DFT results

We ran DFT-PBE on the (11$\bar{2}$0) HfTiSi$_2$ surface (R$\bar{3}$m, No. 166) (3.8 Å thin film) and found that its work function is 4.44 eV.

When a substitutional Se impurity at the S site in chalcopyrite AgAlS$_2$ (I$\bar{4}$2d, No. 122) (1 out of 16) is calculated with DFT-PBEsol, the lattice parameter a is 5.645 Å, the cell parameter along the c axis is 10.48 Å, the mean dopant-site bond length (CN = 4) is 2.498 Å and the relative change in mean atomic volume is 0.926 %.